Computed values

- amorphous InGaZnO4 of low density (5.53 g/cm³), Zn atom (bonded to 4 O and 1 H; to 4 O without the defect; 1.88 Å from the defect) at interstitial H (charge -1; as H on metal; nearest metals Zn at 1.7 Å, Zn at 1.9 Å, Zn at 2.1 Å, Ga at 2.7 Å and Zn at 2.7 Å): r2SCAN (remark: such values missed their lab check; a learned potential made the glass; usually not the lowest form at this charge) quadrupole coupling C_Q of ⁶⁷Zn -19.6 MHz, field-gradient asymmetry η 0.21
- the gas-phase dissociative ionization e⁻ + Ga(OEt)2 → Ga(OEt) + OEt⁺ (rearranged) + 2 e⁻: ωB97M-V//ωB97X-D3(BJ) (remark: not checked against measurements) thermochemical threshold energy at 0 K 7.66 eV
- wurtzite-type AlN(0001) capacitor with O-terminated IrO2(100) electrodes at zero bias, rutile IrO2 strained onto a monodomain film 8 cation planes thick: r²SCAN+rVV10 (remark: the same calculation in HSE06 missed its lab check; an electrode reconstructed; an interface reacted) electron barrier (interface that the polarization points away from) 3.59 eV, electron barrier (interface that the polarization points toward) 3.29 eV, hole barrier (interface that the polarization points away from) 1.33 eV, hole barrier (interface that the polarization points toward) 1.63 eV
- Fd-3m Ge with [In_Ge] = 1.4×10²¹ cm⁻³ (3.12% of lattice sites), neutral dopants arranged periodically, fixed undoped r2SCAN cell, without spin-orbit interaction, Ec evaluated at L: r2SCAN (remark: the same calculation in HSE06 missed its lab check) rise of the absorption edge (undoped host with as many holes in jellium) 0.935 eV, optical effective mass (undoped host with as many holes in jellium) 0.318 m_e, unscreened plasma energy (undoped host with as many holes in jellium) 2.43 eV
- SiH3SiH* → SiH3* + SiH* on TiSi2(021) (C49, Si-term., a < c < b): rev-vdW-DF2 (remark: not checked against measurements) reaction energy (each species adsorbed separately) -0.62 eV
- polar orthorhombic HfO2 [Pca2_1, No. 29], Hf monovacancy, charge -1, spin 1/2, about C1 symmetry, nucleus: O with 4 Hf at 2.14 to 2.29 Å, 2.48 Å from the atom with the most spin: r²SCAN on HSE06 geometries (remark: the state is in doubt; the electron may be partly the host's own; in a test radical the isotropic part was over 25% off the all-electron value) isotropic ¹⁷O hyperfine coupling a -2.15 MHz, axial ¹⁷O hyperfine coupling b (A∥ = a + 2b) -5.27 MHz
- reactant complex of the gas-phase protolysis Ir(MeCp)(cod) + CH3OH → Ir(CH3O)(cod) + MeCpH, singlet; MeCpH: 1-methylcyclopentadiene, cod: 1,5-cyclooctadiene: ωB97M-V//ωB97X-D3(BJ) (remark: not checked against measurements) enthalpy at 298 K relative to the separated reactants -29.4 kJ/mol
- gas-phase dissociative electron attachment e⁻ + Y(EtCp)2 → Y(EtCp) + EtCp⁻: ωB97M-V//ωB97X-D3(BJ) (remark: not checked against measurements; a ground state's spin is unsure) thermochemical threshold energy at 0 K 2.40 eV
- model of the native oxide film on cobalt, wurtzite CoO(0001) with bridging OH at a surface density of 5.7 nm⁻², reaction Ru(EtCp)2 → C14H17Ru* + H* (by C-H scission; Ru(EtCp)2 = bis(ethylcyclopentadienyl)ruthenium) at a full inhibitor layer of aniline (bound by aniline + OH* → C6H6N* + H2O; 3.6 per nm²), A = 1.40 nm², P = 10 Pa: transition-state theory on r²SCAN+rVV10 (remark: not checked against measurements; an unconfirmed saddle; other bonds change too; with estimated vibrations) log10 of the reverse rate constant in s⁻¹ (250 °C) 9.8
- amorphous InZnO_x (In/Zn = 1/3), O atom (neighbours Zn at 1.95 Å (which has 4 O), Zn at 1.98 Å (4 O), Zn at 2.02 Å (4 O), In at 2.27 Å (4 O); 2.96 Å from the defect) at an O vacancy (charge +1; the missing O was bonded to 2 In and 1 Zn; nearest metals Zn at 1.8 Å, In at 2.2 Å, In at 2.3 Å, Zn at 3.2 Å and Zn at 3.3 Å): r2SCAN (remark: not checked against measurements; a learned potential made the glass; it may ionize in a larger cell; this form is never the stable one in HSE06) isotropic ¹⁷O hyperfine coupling -62.0 MHz, principal ¹⁷O hyperfine value (smallest in size) -50.6 MHz, principal ¹⁷O hyperfine value (middle in size) -51.0 MHz, principal ¹⁷O hyperfine value (largest in size) -84.4 MHz
- densified amorphous SiO2, one Xe atom, at one cell's lowest site, centred 2.41 Å from the nearest atom of the undisturbed glass, closest contact Xe to O 2.92 Å, at rest: r²SCAN+rVV10 (remark: the glass is a bond-switching model) harmonic wavenumber of the guest with the glass held still (highest mode) 130 cm-1, harmonic wavenumber of the guest with the glass held still (2nd highest mode) 80 cm-1, harmonic wavenumber of the guest with the glass held still (3rd highest mode) 70 cm-1
- a regular O atom near the interface of amorphous Al2O3 on amorphous InGaZn4O7, 1.0 Å into the amorphous InGaZn4O7 from interface 1, total charge +1, reaction: among the atoms of O-H, a step that breaks Zn-O and O-H and forms In-O and O-H: r2SCAN (remark: one path at one site in one model; a more direct path may be much lower; not checked against measurements) forward barrier 0.68 eV, reverse barrier 0.07 eV